First-principles data

Task: estimate the r²SCAN result for orthorhombic Y2Ag3Si [Fmmm, #69].
Answer: σ_abs/V for a small spherical nanoparticle in water at λ = 400–700 nm 29 μm²/μm³ and σ_abs/V for a small spherical nanoparticle in water at λ = 700–1350 nm 5.5 μm²/μm³

Q: What does r2SCAN+rVV10 give for hexagonal BaAuP [P63/mmc, #194]?
A: The σ_abs/V for a small spherical nanoparticle in water at λ = 400–700 nm is 13 μm²/μm³ and the σ_abs/V for a small spherical nanoparticle in water at λ = 700–1350 nm is 3.0 μm²/μm³.

Task: estimate the r²SCAN result for orthorhombic Cu2SF [Imma, #74].
Answer: σ_abs/V for a small spherical nanoparticle in water at λ = 400–700 nm 27 μm²/μm³ and σ_abs/V for a small spherical nanoparticle in water at λ = 700–1350 nm 21 μm²/μm³

Q: What does r²SCAN give for orthorhombic La2Ru3Ge5 [Ibam, #72]?
A: The σ_abs/V for a small spherical nanoparticle in water at λ = 400–700 nm is 12 μm²/μm³ and the σ_abs/V for a small spherical nanoparticle in water at λ = 700–1350 nm is 5.1 μm²/μm³.